DFT results

We ran Boltzmann equation in the hybrid HSE06 on As5Bi3CdGe3O24 (P3, no. 143) (temperature: 300) and found that its direction-averaged lattice thermal conductivity κ_lat at room temperature from the HSE06 phonon BTE is 5.53 W m⁻¹ K⁻¹, its lattice thermal conductivity along the least conductive direction at room temperature (BTE, HSE06) is 2.58 W m⁻¹ K⁻¹, its max-to-min anisotropy ratio of the phonon thermal conductivity at room temperature from HSE06 BTE calculations is 2.72, its mode-averaged relative phonon linewidth ⟨Γ/ω⟩ (HSE06 + BTE, 300 K) is 1.23 % and its fractional contribution of the wave-like channel to κph at room temperature (BTE, HSE06 force constants) is 9.62 %.
We ran Boltzmann equation in the hybrid HSE06 on Ga5KP6Sn (P3m1, no. 156) (temperature: 300) and found that its direction-averaged lattice thermal conductivity κ_lat at room temperature from the HSE06 phonon BTE is 13.60 W m⁻¹ K⁻¹, its κL along the lowest-κL direction (HSE06, 300 K) is 2.77 W m⁻¹ K⁻¹, its κ_lat anisotropy (most conductive over least conductive direction) at room temperature in HSE06 is 6.9, its mode-averaged phonon linewidth normalized by frequency at room temperature with the HSE06 hybrid functional is 0.6 % and its fractional contribution of the wave-like channel to κph at room temperature (BTE, HSE06 force constants) is 0.66 %.
When ClF2V (C2/m, no. 12) (temperature: 300) is calculated with Boltzmann equation in the hybrid HSE06+D3 (remark: without scattering by spins), the direction-averaged lattice thermal conductivity κ_lat at room temperature from the HSE06 phonon BTE is 9.34 W m⁻¹ K⁻¹, the lattice thermal conductivity along the least conductive direction at room temperature (BTE, HSE06) is 1.13 W m⁻¹ K⁻¹ and the max-to-min anisotropy ratio of the phonon thermal conductivity at room temperature from HSE06 BTE calculations is 13.10.
When AlCs3O3 (P2_1/c, no. 14) (temperature: 300) is calculated with Boltzmann equation in the hybrid HSE06, the direction-averaged lattice thermal conductivity κ_lat at room temperature from the HSE06 phonon BTE is 0.49 W m⁻¹ K⁻¹, the lattice thermal conductivity along the least conductive direction at room temperature (BTE, HSE06) is 0.36 W m⁻¹ K⁻¹, the max-to-min anisotropy ratio of the phonon thermal conductivity at room temperature from HSE06 BTE calculations is 1.81, the mode-averaged relative phonon linewidth ⟨Γ/ω⟩ (HSE06 + BTE, 300 K) is 6.82 % and the fractional contribution of the wave-like channel to κph at room temperature (BTE, HSE06 force constants) is 42.17 %.
We ran Boltzmann equation in the hybrid HSE06 on NaGa3SnP4 (P3m1) (temperature: 300) and found that its direction-averaged lattice thermal conductivity κ_lat at room temperature from the HSE06 phonon BTE is 7.55 W m⁻¹ K⁻¹, its lattice thermal conductivity along the least conductive direction at room temperature (BTE, HSE06) is 1.36 W m⁻¹ K⁻¹, its max-to-min anisotropy ratio of the phonon thermal conductivity at room temperature from HSE06 BTE calculations is 7.84, its mode-averaged relative phonon linewidth ⟨Γ/ω⟩ (HSE06 + BTE, 300 K) is 1.01 % and its fractional contribution of the wave-like channel to κph at room temperature (BTE, HSE06 force constants) is 1.07 %.
We ran Boltzmann equation in the hybrid HSE06 on CsCuO (I4/mmm, no. 139) (temperature: 300) and found that its direction-averaged lattice thermal conductivity κ_lat at room temperature from the HSE06 phonon BTE is 0.83 W m⁻¹ K⁻¹, its lattice thermal conductivity along the least conductive direction at room temperature (BTE, HSE06) is 0.81 W m⁻¹ K⁻¹, its max-to-min anisotropy ratio of the phonon thermal conductivity at room temperature from HSE06 BTE calculations is 1.09, its mode-averaged phonon linewidth normalized by frequency at room temperature with the HSE06 hybrid functional is 4.5 % and its fraction of the lattice thermal conductivity due to wave-like tunneling at room temperature with the HSE06 hybrid functional is 18 %.
When Mg2VO3 (Immm) (temperature: 300, grain: 20) is calculated with Boltzmann equation in the hybrid HSE06 (remark: without scattering by spins), the direction-averaged lattice thermal conductivity κ_lat at room temperature from the HSE06 phonon BTE is 32.96 W m⁻¹ K⁻¹, the lattice thermal conductivity along the least conductive direction at room temperature (BTE, HSE06) is 29.56 W m⁻¹ K⁻¹, the max-to-min anisotropy ratio of the phonon thermal conductivity at room temperature from HSE06 BTE calculations is 1.24 and the isotropically averaged κph for 20 nm grains at room temperature at the HSE06 level is 10.7 W m⁻¹ K⁻¹.
We ran Boltzmann equation in the hybrid HSE06 on antifluorite lithium telluride (temperature: 300, grain: 20) and found that its direction-averaged lattice thermal conductivity κ_lat at room temperature from the HSE06 phonon BTE is 8.77 W m⁻¹ K⁻¹, its lattice thermal conductivity along the least conductive direction at room temperature (BTE, HSE06) is 8.77 W m⁻¹ K⁻¹, its max-to-min anisotropy ratio of the phonon thermal conductivity at room temperature from HSE06 BTE calculations is 1.00, its mode-averaged relative phonon linewidth ⟨Γ/ω⟩ (HSE06 + BTE, 300 K) is 1.86 %, its fractional contribution of the wave-like channel to κph at room temperature (BTE, HSE06 force constants) is 1.64 % and its isotropically averaged κph for 20 nm grains at room temperature at the HSE06 level is 3 W m⁻¹ K⁻¹.
We ran Boltzmann equation in the hybrid HSE06 on BBe2O6V (C2, no. 5) (temperature: 300, grain: 20) and found that its direction-averaged lattice thermal conductivity κ_lat at room temperature from the HSE06 phonon BTE is 22.48 W m⁻¹ K⁻¹, its lattice thermal conductivity along the least conductive direction at room temperature (BTE, HSE06) is 18.61 W m⁻¹ K⁻¹, its max-to-min anisotropy ratio of the phonon thermal conductivity at room temperature from HSE06 BTE calculations is 1.39, its mode-averaged relative phonon linewidth ⟨Γ/ω⟩ (HSE06 + BTE, 300 K) is 0.93 %, its fractional contribution of the wave-like channel to κph at room temperature (BTE, HSE06 force constants) is 1.07 % and its isotropically averaged κph for 20 nm grains at room temperature at the HSE06 level is 7.1 W m⁻¹ K⁻¹.
We ran Boltzmann equation in the hybrid HSE06+D3 on MoP2S2 (P3m1, no. 156) (temperature: 300) and found that its direction-averaged lattice thermal conductivity κ_lat at room temperature from the HSE06 phonon BTE is 46.11 W m⁻¹ K⁻¹, its lattice thermal conductivity along the least conductive direction at room temperature (BTE, HSE06) is 1.27 W m⁻¹ K⁻¹, its max-to-min anisotropy ratio of the phonon thermal conductivity at room temperature from HSE06 BTE calculations is 54.02, its mode-averaged relative phonon linewidth ⟨Γ/ω⟩ (HSE06 + BTE, 300 K) is 0.28 % and its fractional contribution of the wave-like channel to κph at room temperature (BTE, HSE06 force constants) is 0.13 %.
We ran Boltzmann equation in the hybrid HSE06 on BeMgS2 (I-42d, no. 122) (temperature: 300) and found that its direction-averaged lattice thermal conductivity κ_lat at room temperature from the HSE06 phonon BTE is 24.61 W m⁻¹ K⁻¹, its κL along the lowest-κL direction (HSE06, 300 K) is 21.7 W m⁻¹ K⁻¹, its max-to-min anisotropy ratio of the phonon thermal conductivity at room temperature from HSE06 BTE calculations is 1.20, its mode-averaged relative phonon linewidth ⟨Γ/ω⟩ (HSE06 + BTE, 300 K) is 0.58 % and its fractional contribution of the wave-like channel to κph at room temperature (BTE, HSE06 force constants) is 1.01 %.
We ran Boltzmann equation in the hybrid HSE06 on Mn6O12Te (R-3, no. 148) (temperature: 300) (remark: without scattering by spins) and found that its direction-averaged lattice thermal conductivity κ_lat at room temperature from the HSE06 phonon BTE is 4.17 W m⁻¹ K⁻¹, its lattice thermal conductivity along the least conductive direction at room temperature (BTE, HSE06) is 2.61 W m⁻¹ K⁻¹ and its max-to-min anisotropy ratio of the phonon thermal conductivity at room temperature from HSE06 BTE calculations is 1.90.
We ran Boltzmann equation in the hybrid HSE06 on DyOSi3 (P-3m1, no. 164) (temperature: 300) and found that its direction-averaged lattice thermal conductivity κ_lat at room temperature from the HSE06 phonon BTE is 17.23 W m⁻¹ K⁻¹, its lattice thermal conductivity along the least conductive direction at room temperature (BTE, HSE06) is 4.66 W m⁻¹ K⁻¹, its max-to-min anisotropy ratio of the phonon thermal conductivity at room temperature from HSE06 BTE calculations is 5.04, its mode-averaged relative phonon linewidth ⟨Γ/ω⟩ (HSE06 + BTE, 300 K) is 0.84 % and its fractional contribution of the wave-like channel to κph at room temperature (BTE, HSE06 force constants) is 1.51 %.
We ran Boltzmann equation in the hybrid HSE06 on delafossite CuLaO2 (R-3m, no. 166) (temperature: 300, grain: 50) and found that its direction-averaged lattice thermal conductivity κ_lat at room temperature from the HSE06 phonon BTE is 18.05 W m⁻¹ K⁻¹, its lattice thermal conductivity along the least conductive direction at room temperature (BTE, HSE06) is 14.41 W m⁻¹ K⁻¹, its max-to-min anisotropy ratio of the phonon thermal conductivity at room temperature from HSE06 BTE calculations is 1.76, its mode-averaged relative phonon linewidth ⟨Γ/ω⟩ (HSE06 + BTE, 300 K) is 2.61 %, its fractional contribution of the wave-like channel to κph at room temperature (BTE, HSE06 force constants) is 0.89 % and its HSE06 mean phonon thermal conductivity κph from the Boltzmann transport equation at room temperature and 50 nm grain size is 5.71 W m⁻¹ K⁻¹.
We ran Boltzmann equation in the hybrid HSE06 on CdS3SbTl (Pmn2_1, no. 31) (temperature: 300) and found that its direction-averaged lattice thermal conductivity κ_lat at room temperature from the HSE06 phonon BTE is 0.42 W m⁻¹ K⁻¹, its lattice thermal conductivity along the least conductive direction at room temperature (BTE, HSE06) is 0.32 W m⁻¹ K⁻¹, its max-to-min anisotropy ratio of the phonon thermal conductivity at room temperature from HSE06 BTE calculations is 1.64, its mode-averaged phonon linewidth normalized by frequency at room temperature with the HSE06 hybrid functional is 5.5 % and its fraction of the lattice thermal conductivity due to wave-like tunneling at room temperature with the HSE06 hybrid functional is 32 %.
When zinc-blende MgSe (F-43m) (temperature: 300) is calculated with Boltzmann equation in the hybrid HSE06, the direction-averaged lattice thermal conductivity κ_lat at room temperature from the HSE06 phonon BTE is 25.49 W m⁻¹ K⁻¹, the lattice thermal conductivity along the least conductive direction at room temperature (BTE, HSE06) is 25.49 W m⁻¹ K⁻¹, the max-to-min anisotropy ratio of the phonon thermal conductivity at room temperature from HSE06 BTE calculations is 1.00, the mode-averaged relative phonon linewidth ⟨Γ/ω⟩ (HSE06 + BTE, 300 K) is 0.78 % and the fractional contribution of the wave-like channel to κph at room temperature (BTE, HSE06 force constants) is 0.68 %.
We ran Boltzmann equation in the hybrid HSE06 on BeS2Zn (I-42d, no. 122) (temperature: 300) and found that its direction-averaged lattice thermal conductivity κ_lat at room temperature from the HSE06 phonon BTE is 21.16 W m⁻¹ K⁻¹, its κL along the lowest-κL direction (HSE06, 300 K) is 20.9 W m⁻¹ K⁻¹, its max-to-min anisotropy ratio of the phonon thermal conductivity at room temperature from HSE06 BTE calculations is 1.02, its mode-averaged relative phonon linewidth ⟨Γ/ω⟩ (HSE06 + BTE, 300 K) is 0.64 % and its fractional contribution of the wave-like channel to κph at room temperature (BTE, HSE06 force constants) is 0.58 %.
When Ge2O6Ti (P4_2/mnm, no. 136) (temperature: 300, grain: 20) is calculated with Boltzmann equation in the hybrid HSE06, the direction-averaged lattice thermal conductivity κ_lat at room temperature from the HSE06 phonon BTE is 17.90 W m⁻¹ K⁻¹, the lattice thermal conductivity along the least conductive direction at room temperature (BTE, HSE06) is 16.20 W m⁻¹ K⁻¹, the max-to-min anisotropy ratio of the phonon thermal conductivity at room temperature from HSE06 BTE calculations is 1.31, the mode-averaged relative phonon linewidth ⟨Γ/ω⟩ (HSE06 + BTE, 300 K) is 1.66 %, the fractional contribution of the wave-like channel to κph at room temperature (BTE, HSE06 force constants) is 4.22 % and the isotropically averaged κph for 20 nm grains at room temperature at the HSE06 level is 6.9 W m⁻¹ K⁻¹.
When BeGe4O9 (Pm) (temperature: 300) is calculated with Boltzmann equation in the hybrid HSE06, the direction-averaged lattice thermal conductivity κ_lat at room temperature from the HSE06 phonon BTE is 27.18 W m⁻¹ K⁻¹, the κL along the lowest-κL direction (HSE06, 300 K) is 15.2 W m⁻¹ K⁻¹, the max-to-min anisotropy ratio of the phonon thermal conductivity at room temperature from HSE06 BTE calculations is 2.82, the mode-averaged relative phonon linewidth ⟨Γ/ω⟩ (HSE06 + BTE, 300 K) is 0.90 % and the fractional contribution of the wave-like channel to κph at room temperature (BTE, HSE06 force constants) is 2.77 %.
When wakefieldite (yttrium orthovanadate) (temperature: 300) is calculated with Boltzmann equation in the hybrid HSE06, the direction-averaged lattice thermal conductivity κ_lat at room temperature from the HSE06 phonon BTE is 8.90 W m⁻¹ K⁻¹, the κL along the lowest-κL direction (HSE06, 300 K) is 7.60 W m⁻¹ K⁻¹, the max-to-min anisotropy ratio of the phonon thermal conductivity at room temperature from HSE06 BTE calculations is 1.49 and the mode-averaged relative phonon linewidth ⟨Γ/ω⟩ (HSE06 + BTE, 300 K) is 1.90 %. When it is measured, the thermal conductivity is 7 W/(m K) (single crystal, along a, undoped, approximate literature average).
When Pt2SnO6 (Pm) (temperature: 300) is calculated with Boltzmann equation in the hybrid HSE06, the direction-averaged lattice thermal conductivity κ_lat at room temperature from the HSE06 phonon BTE is 51.88 W m⁻¹ K⁻¹, the κL along the lowest-κL direction (HSE06, 300 K) is 6.87 W m⁻¹ K⁻¹, the κ_lat anisotropy (most conductive over least conductive direction) at room temperature in HSE06 is 16.8, the mode-averaged phonon linewidth normalized by frequency at room temperature with the HSE06 hybrid functional is 0.4 % and the fractional contribution of the wave-like channel to κph at room temperature (BTE, HSE06 force constants) is 0.39 %.
When hafnium trisulfide (P2_1/m, no. 11) (temperature: 300) is calculated with Boltzmann equation in the hybrid HSE06+D3, the direction-averaged lattice thermal conductivity κ_lat at room temperature from the HSE06 phonon BTE is 14.00 W m⁻¹ K⁻¹, the lattice thermal conductivity along the least conductive direction at room temperature (BTE, HSE06) is 2.29 W m⁻¹ K⁻¹, the max-to-min anisotropy ratio of the phonon thermal conductivity at room temperature from HSE06 BTE calculations is 11.51, the mode-averaged relative phonon linewidth ⟨Γ/ω⟩ (HSE06 + BTE, 300 K) is 0.93 % and the fractional contribution of the wave-like channel to κph at room temperature (BTE, HSE06 force constants) is 0.64 %.
We ran Boltzmann equation in the hybrid HSE06 on zinc gallate spinel (temperature: 300) and found that its direction-averaged lattice thermal conductivity κ_lat at room temperature from the HSE06 phonon BTE is 23.40 W m⁻¹ K⁻¹, its κL along the lowest-κL direction (HSE06, 300 K) is 23.4 W m⁻¹ K⁻¹, its max-to-min anisotropy ratio of the phonon thermal conductivity at room temperature from HSE06 BTE calculations is 1.00, its mode-averaged relative phonon linewidth ⟨Γ/ω⟩ (HSE06 + BTE, 300 K) is 1.59 % and its fractional contribution of the wave-like channel to κph at room temperature (BTE, HSE06 force constants) is 3.16 %. In experiments on it, the thermal conductivity is 22.13 W/(m K) (spinel, single crystal, 298 K).
We ran Boltzmann equation in the hybrid HSE06 on B2BeCN4 (I-42m, no. 121) (temperature: 300, grain: 20) and found that its direction-averaged lattice thermal conductivity κ_lat at room temperature from the HSE06 phonon BTE is 614.10 W m⁻¹ K⁻¹, its lattice thermal conductivity along the least conductive direction at room temperature (BTE, HSE06) is 608.58 W m⁻¹ K⁻¹, its max-to-min anisotropy ratio of the phonon thermal conductivity at room temperature from HSE06 BTE calculations is 1.03, its mode-averaged relative phonon linewidth ⟨Γ/ω⟩ (HSE06 + BTE, 300 K) is 0.05 %, its fractional contribution of the wave-like channel to κph at room temperature (BTE, HSE06 force constants) is 0.05 % and its isotropically averaged κph for 20 nm grains at room temperature at the HSE06 level is 47.8 W m⁻¹ K⁻¹.
When ZnPtO2 (P-4m2) (temperature: 300) is calculated with Boltzmann equation in the hybrid HSE06, the direction-averaged lattice thermal conductivity κ_lat at room temperature from the HSE06 phonon BTE is 41.05 W m⁻¹ K⁻¹, the lattice thermal conductivity along the least conductive direction at room temperature (BTE, HSE06) is 22.03 W m⁻¹ K⁻¹, the max-to-min anisotropy ratio of the phonon thermal conductivity at room temperature from HSE06 BTE calculations is 2.29, the mode-averaged relative phonon linewidth ⟨Γ/ω⟩ (HSE06 + BTE, 300 K) is 0.50 % and the fractional contribution of the wave-like channel to κph at room temperature (BTE, HSE06 force constants) is 0.22 %.
When ScAlO3 (C2/m) (temperature: 300, grain: 20) is calculated with Boltzmann equation in the hybrid HSE06, the direction-averaged lattice thermal conductivity κ_lat at room temperature from the HSE06 phonon BTE is 25.91 W m⁻¹ K⁻¹, the lattice thermal conductivity along the least conductive direction at room temperature (BTE, HSE06) is 16.99 W m⁻¹ K⁻¹, the max-to-min anisotropy ratio of the phonon thermal conductivity at room temperature from HSE06 BTE calculations is 2.18, the mode-averaged relative phonon linewidth ⟨Γ/ω⟩ (HSE06 + BTE, 300 K) is 0.91 %, the fractional contribution of the wave-like channel to κph at room temperature (BTE, HSE06 force constants) is 1.32 % and the isotropically averaged κph for 20 nm grains at room temperature at the HSE06 level is 8.5 W m⁻¹ K⁻¹.
When Al2MgO6Si (R3, no. 146) (temperature: 300, grain: 20) is calculated with Boltzmann equation in the hybrid HSE06, the direction-averaged lattice thermal conductivity κ_lat at room temperature from the HSE06 phonon BTE is 22.51 W m⁻¹ K⁻¹, the lattice thermal conductivity along the least conductive direction at room temperature (BTE, HSE06) is 21.43 W m⁻¹ K⁻¹, the max-to-min anisotropy ratio of the phonon thermal conductivity at room temperature from HSE06 BTE calculations is 1.15, the mode-averaged relative phonon linewidth ⟨Γ/ω⟩ (HSE06 + BTE, 300 K) is 0.91 %, the fractional contribution of the wave-like channel to κph at room temperature (BTE, HSE06 force constants) is 2.02 % and the isotropically averaged κph for 20 nm grains at room temperature at the HSE06 level is 7.8 W m⁻¹ K⁻¹.
We ran Boltzmann equation in the hybrid HSE06 on Al3As3Ge2 (R3m, no. 160) (temperature: 300) and found that its direction-averaged lattice thermal conductivity κ_lat at room temperature from the HSE06 phonon BTE is 50.17 W m⁻¹ K⁻¹, its lattice thermal conductivity along the least conductive direction at room temperature (BTE, HSE06) is 37.61 W m⁻¹ K⁻¹, its max-to-min anisotropy ratio of the phonon thermal conductivity at room temperature from HSE06 BTE calculations is 1.50, its mode-averaged phonon linewidth normalized by frequency at room temperature with the HSE06 hybrid functional is 0.3 % and its fractional contribution of the wave-like channel to κph at room temperature (BTE, HSE06 force constants) is 0.47 %.
We ran Boltzmann equation in the hybrid HSE06 on Mg3MoN4 (P-43m, no. 215) (temperature: 300) and found that its direction-averaged lattice thermal conductivity κ_lat at room temperature from the HSE06 phonon BTE is 46.44 W m⁻¹ K⁻¹, its κL along the lowest-κL direction (HSE06, 300 K) is 46.4 W m⁻¹ K⁻¹, its max-to-min anisotropy ratio of the phonon thermal conductivity at room temperature from HSE06 BTE calculations is 1.00, its mode-averaged relative phonon linewidth ⟨Γ/ω⟩ (HSE06 + BTE, 300 K) is 0.50 % and its fractional contribution of the wave-like channel to κph at room temperature (BTE, HSE06 force constants) is 0.81 %.
When monoclinic AlGaO3 (C2/m, no. 12) (temperature: 300) is calculated with Boltzmann equation in the hybrid HSE06, the direction-averaged lattice thermal conductivity κ_lat at room temperature from the HSE06 phonon BTE is 25.66 W m⁻¹ K⁻¹, the κL along the lowest-κL direction (HSE06, 300 K) is 19.4 W m⁻¹ K⁻¹, the max-to-min anisotropy ratio of the phonon thermal conductivity at room temperature from HSE06 BTE calculations is 1.79, the mode-averaged relative phonon linewidth ⟨Γ/ω⟩ (HSE06 + BTE, 300 K) is 0.95 % and the fractional contribution of the wave-like channel to κph at room temperature (BTE, HSE06 force constants) is 1.12 %.
When AlLiMgO3 (Imm2, no. 44) (temperature: 300, grain: 20) is calculated with Boltzmann equation in the hybrid HSE06, the direction-averaged lattice thermal conductivity κ_lat at room temperature from the HSE06 phonon BTE is 22.27 W m⁻¹ K⁻¹, the lattice thermal conductivity along the least conductive direction at room temperature (BTE, HSE06) is 15.87 W m⁻¹ K⁻¹, the max-to-min anisotropy ratio of the phonon thermal conductivity at room temperature from HSE06 BTE calculations is 1.78, the mode-averaged relative phonon linewidth ⟨Γ/ω⟩ (HSE06 + BTE, 300 K) is 1.30 %, the fractional contribution of the wave-like channel to κph at room temperature (BTE, HSE06 force constants) is 2.00 % and the isotropically averaged κph for 20 nm grains at room temperature at the HSE06 level is 8.4 W m⁻¹ K⁻¹.
When Na2BaGa2O2N2 (P42/m) (temperature: 300) is calculated with Boltzmann equation in the hybrid HSE06, the direction-averaged lattice thermal conductivity κ_lat at room temperature from the HSE06 phonon BTE is 5.73 W m⁻¹ K⁻¹, the κL along the lowest-κL direction (HSE06, 300 K) is 3.62 W m⁻¹ K⁻¹, the κ_lat anisotropy (most conductive over least conductive direction) at room temperature in HSE06 is 2.8, the mode-averaged phonon linewidth normalized by frequency at room temperature with the HSE06 hybrid functional is 1.4 % and the fractional contribution of the wave-like channel to κph at room temperature (BTE, HSE06 force constants) is 5.00 %.